Computed values

| compound | case | method | remark | result |
|---|---|---|---|---|
| Si0.5Ge0.5(100)-(2×1), with one Cl on each dimer atom | etch step (*Si)SiCl3 → *SiCl + SiCl2(g) (SiCl2 leaving; once the site has reacted with 2 HCl), 1.22 nm² cell | transition-state theory on ωB97M-V//r2SCAN+rVV10 | r2SCAN+rVV10 missed its lab check on barriers; includes the strain of a crowded layer; one random arrangement of the alloy | log10 of the rate constant for crossing the barrier (in s⁻¹) at 25 °C -16.5; log10 of the rate constant for crossing the barrier (in s⁻¹) at 250 °C -3.8; log10 of the rate constant for crossing the barrier (in s⁻¹) at 600 °C 3.0 |
| aqueous Si-O scission with the H3PO4/H3O⁺ pair as the etchant (Si(OH)3-OSiH3 cluster for SiO2) | associative route in 1 M pre-associated etchant with 3 extra explicit solvent waters | PBE0-D3(BJ)/SMD//B3LYP-D4 | this method missed its lab check; the change with temperature is unreliable; a lower path may exist | per-bond log10 TST rate (rate in s⁻¹) for 1 M preassociated etchant at T = 80 °C 1.3; per-bond log10 TST rate (rate in s⁻¹) for 1 M preassociated etchant at T = 160 °C 1.5 |
| Sb-doped polar orthorhombic Hf0.5Zr0.5O2 (Pca2₁) with Sb on 18.8% of cation sites and charge-compensating vacancies on 4.69% of O sites | fully relaxed Hf13Zr13Sb6O61 supercell, one special quasi-random structure | LDA | not checked against measurements | average high-frequency dielectric constant ε_∞ 5.70 |
| gas-phase reaction MgH2 + NH3 → MgH(NH2) + H2 | - | CCSD(T)//PBE0-D3(BJ) | not checked against measurements | reaction enthalpy at 298 K -50.7 kJ mol⁻¹ |